Computed values

Formula & Symmetry & System & Theory & Result & experiment \\
\hline
Nb₂FeMn & Fm3̄m, no. 225 & - & PBEsol+SOC & density of states within about 0.2 eV of the Fermi energy 0.829 states/eV per atom; maximum local spin moment 1.133 Bohr magnetons; maximum on-site orbital magnetic moment (absolute value) 0.031 Bohr magnetons & - \\
MAX-phase V₂GaC & - & -1.5% biaxial strain in the (0001) plane & hybrid DFT (HSE06) & density of states within about 0.2 eV of the Fermi energy 0.420 states/eV per atom; E(ε) − E(0) 6.449 meV per atom; average in-plane stress (tensile positive) -5.605 GPa & - \\
HfV₃P₂ & I4mm, no. 107 & - & PBEsol+SOC & density of states within about 0.2 eV of the Fermi energy 0.813 states/eV per atom & - \\
ZrCuSiP & P4/nmm, no. 129 & - & DFT (r2SCAN) & density of states within about 0.2 eV of the Fermi energy 0.157 states/eV per atom & - \\
L12 MnNi3 & Pm-3m & -2% uniaxial strain along [110] & MVS & density of states within about 0.2 eV of the Fermi energy 0.709 states/eV per atom; mean Fermi speed 3.565 10⁵ m/s; electron spin polarization in an energy window around EF -56.53 %; maximum local spin moment 3.551 Bohr magnetons & unstrained MnNi3 (Pm-3m): ordered moment = 3.2 μB (for Mn, ordered alloy) \\
NbCu & P6₃/mmc, no. 194 & - & TM & density of states within about 0.2 eV of the Fermi energy 0.537 states/eV per atom; mean Fermi speed 3.021 10⁵ m/s & - \\
MgYCu2 & P4/mmm & - & hybrid DFT (HSE06) & density of states within about 0.2 eV of the Fermi energy 0.508 states/eV per atom; mean Fermi speed 5.578 10⁵ m/s & - \\
Sn₂Ge₂PAs₃ & C2, no. 5 & - & hybrid DFT (HSE06) & density of states within about 0.2 eV of the Fermi energy 0.101 states/eV per atom & - \\
Re2SSeTe2 & R3m & - & rVV10 & density of states within about 0.2 eV of the Fermi energy 0.900 states/eV per atom; electron spin polarization in an energy window around EF 29.83 %; maximum local spin moment 0.571 Bohr magnetons & - \\
MoPt₃ & P6₃/mmc, no. 194 & - & WC & density of states within about 0.2 eV of the Fermi energy 0.719 states/eV per atom & - \\
Au2SiSb & R-3m & on the lattice of Au2GeSb & r2SCAN+SOC & density of states within about 0.2 eV of the Fermi energy 0.417 states/eV per atom; mean Fermi speed 10.01 10⁵ m/s & - \\
W₂Co₃Al & Cmmm, no. 65 & on the lattice of Ti2Co3Al & DFT (r2SCAN) & density of states within about 0.2 eV of the Fermi energy 0.310 states/eV per atom; electron spin polarization in an energy window around EF 25.62 %; maximum local spin moment 1.623 Bohr magnetons & - \\
Zr3ZnGa3Ge2 & P-62m & - & hybrid DFT (HSE06) & density of states within about 0.2 eV of the Fermi energy 0.412 states/eV per atom & - \\
InGa & Cmcm, no. 63 & on the lattice of InAl & LAK & density of states within about 0.2 eV of the Fermi energy 0.363 states/eV per atom; mean Fermi speed 12.45 10⁵ m/s & - \\
Ca2Ag2Al & Immm & - & BEEF-vdW & density of states within about 0.2 eV of the Fermi energy 0.442 states/eV per atom & - \\
ZrRuRhZn & Pmmm, no. 47 & - & DFT (r2SCAN) & density of states within about 0.2 eV of the Fermi energy 0.509 states/eV per atom; mean Fermi speed 4.281 10⁵ m/s; orientationally averaged unscreened plasma frequency 4.662 eV; orientation-averaged ρλ product 12.62 10⁻¹⁶ Ω m² & - \\
Ti₄AuAg & P4/mmm, no. 123 & - & r2SCAN+SOC & density of states within about 0.2 eV of the Fermi energy 0.479 states/eV per atom & - \\
Hf₃Se & Cmcm, no. 63 & - & r2SCAN+rVV10 & density of states within about 0.2 eV of the Fermi energy 0.556 states/eV per atom & - \\
TiWVC₃ & P3m1, no. 156 & +1% biaxial strain in the (10-10) plane, other dimensions held & rev-vdW-DF2 & density of states within about 0.2 eV of the Fermi energy 0.494 states/eV per atom & - \\
LaScNiCu & Amm2 & - & SCAN & density of states within about 0.2 eV of the Fermi energy 0.767 states/eV per atom & - \\
V8Au & I4/mmm & +2% biaxial strain in the (001) plane, other dimensions held & r2SCAN+SOC & density of states within about 0.2 eV of the Fermi energy 1.016 states/eV per atom & - \\
Fe2Ni3Au & P4/mmm & on the lattice of Fe2Ni3Cu & MS-PBEl & density of states within about 0.2 eV of the Fermi energy 0.590 states/eV per atom; electron spin polarization in an energy window around EF -51.10 %; maximum local spin moment 2.680 Bohr magnetons & - \\
B2 CoFe & Pm-3m & -1.2% biaxial strain in the (110) plane & rev-vdW-DF2 & density of states within about 0.2 eV of the Fermi energy 0.877 states/eV per atom; mean Fermi speed 3.408 10⁵ m/s; electron spin polarization in an energy window around EF -63.78 %; maximum local spin moment 2.696 Bohr magnetons; E(ε) − E(0) 4.263 meV per atom; average in-plane stress (tensile positive) -5.103 GPa & unstrained CoFe (Pm-3m): ordered moment = 2.9 μB (for Fe) \\
YPd & Cmcm, no. 63 & - & vdW-DF-cx & density of states within about 0.2 eV of the Fermi energy 0.662 states/eV per atom; mean Fermi speed 4.717 10⁵ m/s & - \\
MgTaSb & P4/nmm, no. 129 & - & hybrid DFT (HSE06) & density of states within about 0.2 eV of the Fermi energy 0.414 states/eV per atom & - \\
Cu₅Ge & R32, no. 155 & - & r2SCAN+D3(BJ)-ATM & density of states within about 0.2 eV of the Fermi energy 0.271 states/eV per atom & - \\
TaZr₂Te₆ & P3̄m1, no. 164 & - & optB88-vdW & density of states within about 0.2 eV of the Fermi energy 0.478 states/eV per atom & - \\
PtPd₂In₃ & P4/mmm, no. 123 & - & r2SCAN+SOC & density of states within about 0.2 eV of the Fermi energy 0.337 states/eV per atom & - \\
ZrTiSe2Te2 & P3m1 & -0.5% uniaxial strain along [11-20] & OFR2 & density of states within about 0.2 eV of the Fermi energy 0.309 states/eV per atom & - \\
YZr2Ni2 & I4/mmm & - & DFT (r2SCAN) & density of states within about 0.2 eV of the Fermi energy 0.745 states/eV per atom & - \\
MgScPdNi & F4̄3m, no. 216 & - & vdW-DF-cx & density of states within about 0.2 eV of the Fermi energy 0.634 states/eV per atom; mean Fermi speed 5.465 10⁵ m/s & - \\
CaCuGe & P4/nmm, no. 129 & - & DFT (r2SCAN) & density of states within about 0.2 eV of the Fermi energy 0.491 states/eV per atom & - \\